First-principles data

With r²SCAN, we obtain for the Ti-Cu-In-Ga compound Ti₂Cu₂InGa (space group P-6m2) (at the lattice parameters of Ti₂Pd₂InGa) a ρ(300 K) of 48.6 micro-ohm cm. Calculations on TiNb₂WP₄ (titanium niobium tungsten phosphide) (space group Pmm2) with GGA-PBEsol (remark: doubtful) yield a ρ(300 K) of 41.0 micro-ohm cm. With GGA-PBEsol, we obtain for the Ta-Ga compound Ta₂Ga (space group I4/mmm) a ρ(300 K) of 35.5 micro-ohm cm. Calculations on Sc₆Sn₂N (scandium tin nitride) (space group P-3m1) with r²SCAN yield a ρ(300 K) of 84.8 micro-ohm cm. Calculations on ScZrP2 (space group I41/amd) with r²SCAN yield a ρ(300 K) of 22.5 micro-ohm cm. Calculations on IrAl (space group Pm) (on the lattice of AgAl) with GGA-PBEsol yield a ρ(300 K) of 49.3 micro-ohm cm. With r²SCAN, we obtain for the Cu-Ag-Sn compound CuAgSn (space group P4/nmm) a ρ(300 K) of 9.0 micro-ohm cm. With r²SCAN, we obtain for the La-Rh-Pd compound La₂RhPd (space group Amm2) a ρ(300 K) of 31.4 micro-ohm cm. With r²SCAN, we obtain for the Mo-Rh compound Mo₄Rh (space group R-3m) a ρ(300 K) of 37.7 micro-ohm cm. With r²SCAN, we obtain for the Y-Zr-Zn compound YZrZn₂ (space group P4/mmm) a ρ(300 K) of 58.4 micro-ohm cm. With r²SCAN, we obtain for La₂GaNiB₂N₂ (space group P-4m2) a ρ(300 K) of 27.1 micro-ohm cm. With r²SCAN, we obtain for CrB-type YGe (space group Cmcm) a ρ(300 K) of 28.8 micro-ohm cm. In the lab, it shows a resistivity of 79 μΩ cm (298 K). Calculations on Lu₂SbTe (space group R3m) (at the lattice parameters of Y₂SbTe) with r²SCAN yield a ρ(300 K) of 130.1 micro-ohm cm. Calculations on Zr₂NbMoN₄ (zirconium niobium molybdenum nitride) (space group Pmm2) with GGA-PBEsol yield a ρ(300 K) of 44.1 micro-ohm cm. Calculations on the Cu-In-Sn compound CuInSn (space group P4/nmm) with GGA-PBEsol yield a ρ(300 K) of 9.5 micro-ohm cm. Calculations on TiTa₃Nb₂C₆ (titanium tantalum niobium carbide) (space group P3m1) with r²SCAN yield a ρ(300 K) of 24.3 micro-ohm cm. Calculations on MgLaPdSi₂ (magnesium lanthanum palladium silicide) (space group I-4m2) with r²SCAN yield a ρ(300 K) of 16.8 micro-ohm cm. With r²SCAN, we obtain for TaZrCN (space group P6₃mc) a ρ(300 K) of 33.5 micro-ohm cm. Calculations on the Ca-Ag-Cu compound CaAgCu (space group P4/nmm) (at the lattice parameters of CaMgCu) with r²SCAN yield a ρ(300 K) of 10.9 micro-ohm cm. Calculations on YZrSnC (space group P63mc) with GGA-PBEsol yield a ρ(300 K) of 17.7 micro-ohm cm. Calculations on Hf₃ZrC₂N₂ (space group P4mm) with r²SCAN yield a ρ(300 K) of 13.7 micro-ohm cm. Calculations on cubic Laves phase ZrCo₂ (uniaxially strained by +0.8% along [001]) with r²SCAN yield a ρ(300 K) of 46.2 micro-ohm cm. With r²SCAN, we obtain for the Ag-Cu-Al compound AgCuAl₂ (space group I4/mmm) (at the lattice parameters of AgCuZn₂) a ρ(300 K) of 8.8 micro-ohm cm. Calculations on TaZrC2 (space group R3m) (on the lattice of TaNbC2) with r²SCAN yield a ρ(300 K) of 43.3 micro-ohm cm. Calculations on ScMg2Sb (space group P4/mmm) with GGA-PBEsol yield a ρ(300 K) of 19.8 micro-ohm cm. With GGA-PBEsol, we obtain for V6C3N2 (space group C2/m) (on the lattice of Ti6C3N2) a ρ(300 K) of 41.7 micro-ohm cm. With r²SCAN, we obtain for the Sr-Pt-Zn compound Sr₂PtZn (space group Amm2) a ρ(300 K) of 20.9 micro-ohm cm. With r²SCAN, we obtain for the Ru-Rh-Pt compound RuRh₂Pt (space group I-4m2) a ρ(300 K) of 9.0 micro-ohm cm. With GGA-PBEsol, we obtain for MgLaRhSi2 (space group I-4m2) a ρ(300 K) of 24.6 micro-ohm cm. Calculations on TiZnSi (titanium zinc silicide) (space group Cmcm) with GGA-PBEsol yield a ρ(300 K) of 44.7 micro-ohm cm. With r²SCAN, we obtain for the Ca-Rh-Ni-Ga compound CaRhNiGa₂ (space group I-4m2) a ρ(300 K) of 17.2 micro-ohm cm. With GGA-PBEsol, we obtain for W₆SiAs (space group Pm-3) a ρ(300 K) of 24.5 micro-ohm cm.